## substitutional B at a top-layer Al site of the Al-terminated NiAl(100) surface
RPBE on rescaled rev-vdW-DF2 geometries results
remark: the same calculation in rev-vdW-DF2 missed its lab check on pure metals; the clean slab may be magnetic
B-on-Al defect formation energy E_f (chemical potentials: gas-phase BH3 − 3/2 H2 for B, elemental solid for Al): 0.17 eV

## Si/Ti-terminated C54-TiSi2(131) with one Si atom 0.5 Å below the surface replaced by Zn, a < b < c setting
RPBE on rescaled rev-vdW-DF2 geometries results
remark: the same calculation in rev-vdW-DF2 missed its lab check on pure metals
formation energy of substitutional Zn on the Si site (referenced to the elemental solids): 0.45 eV
segregation energy E_seg with respect to the same type of site at a depth of 4.6 Å (negative if this site is favoured): -0.64 eV

## Cu in place of one N atom in the top plane of the TiN(100) surface, Cu relaxes off the site
BEEF-vdW on rescaled rev-vdW-DF2 geometries results
remark: the same calculation in rev-vdW-DF2 missed its lab check on pure metals
defect formation energy of substitutional Cu at N site, referenced to elemental solid Cu and gaseous NH3 minus 3/2 H2: 2.34 eV

## substitutional Pt at the Si site 2.6 Å below the Si/Ti-terminated Ti5Si3(0001) surface
RPBE on rescaled rev-vdW-DF2 geometries results
remark: the same calculation in rev-vdW-DF2 missed its lab check on pure metals
formation energy of substitutional Pt on the Si site (referenced to the elemental solids): 0.13 eV
segregation energy E_seg with respect to the same type of site at a depth of 5.1 Å (negative if this site is favoured): -0.29 eV